compound & space group & case & functional & remark & result \\
\hline
LiBiOSe & P4/nmm & -2.25% biaxial strain in the (001) plane, other dimensions held & r2SCAN meta-GGA & - & minimum optical phonon frequency ω_min at the Γ point (imaginary modes negative) 56.69 cm-1; one-third of the trace of the high-frequency dielectric tensor 7.660; orientationally averaged refractive index in the long-wavelength limit 2.768; birefringence Δn (ne − no) -0.276 \\
HfFeNiSi2 & I-4m2, No. 119 & - & HSE06 hybrid DFT & - & density of electronic states g(E) within roughly 0.2 eV on either side of the Fermi level 0.298 states/eV per atom; Hill shear modulus 123.4 GPa; Young's modulus (Voigt–Reuss–Hill average) 307.5 GPa; elastic constant C11 339.8 GPa; elastic constant C12 139.5 GPa; elastic constant C13 121.8 GPa \\
HfCuGe & P-6m2 & on the lattice of HfCuSn & r2SCAN meta-GGA & - & average distance from each atom to its closest neighbor 2.692 Å; mean distance d_avg of the 3 nearest atoms from the Ge site 2.573 Å \\
Sr2AuSb & P4/mmm, No. 123 & - & DFT (PBEsol) & - & density of electronic states g(E) within roughly 0.2 eV on either side of the Fermi level 0.300 states/eV per atom; average electron speed at the Fermi level 6.488 10⁵ m/s; Hill shear modulus 22.58 GPa; Young's modulus (Voigt–Reuss–Hill average) 57.50 GPa; E − E(Fm-3m) 76.74 meV/atom; Poisson's ratio (Hill) 0.273 \\
In2H2O2SeS & Pm & - & SevenNet-0 (machine-learned potential) & - & atomic volume 17 A^3/atom \\
Fe2CoNiPd4P4 & I-42m & +2.25% shear strain between [100] and [001] & HSE06 hybrid DFT & - & computed energy band gap 0.0 eV \\
VIr3 & Pm-3m, No. 221 & at 6 GPa & CHGNet 0.3.0 (machine-learned potential) & without LO-TO splitting & highest-frequency Γ mode without LO–TO splitting 182 cm-1 \\
Sn3SSe5 & P3m1, No. 156 & - & r2SCAN+D3(BJ) & - & electron band mass 0.35 m_0 \\